Calculated properties

When rhombohedral ScIn17N18 (R3m) (temperature: 300, grain: 20, mass of: Sc, mass: 89.0) is calculated with Boltzmann equation in r²SCAN+rVV10, with Sc's mass set to 89, the four-phonon contribution to the total scattering rate of heat-carrying phonons at 300 K with one element's mass modified (BTE, r2SCAN) is 8.4 %, the mean free path above which phonons carry half of the heat at 300 K (Boltzmann transport equation, r²SCAN, altered mass for one element) is 293.9 nm, the lattice thermal conductivity along the a axis at 300 K from the Boltzmann transport equation in r2SCAN with the atomic mass of one element changed is 67.28 W/(m K), the κ_L along b at 300 K (r2SCAN, phonon BTE, modified mass for one element) is 67.28 W/(m K), the κ_L along c at 300 K (r2SCAN BTE, mass of one atomic species changed) is 80.88 W/(m K) and the average lattice thermal conductivity at 300 K for a grain size of 20 nm (BTE, r2SCAN, atomic mass of one element modified) is 8.95 W/(m K).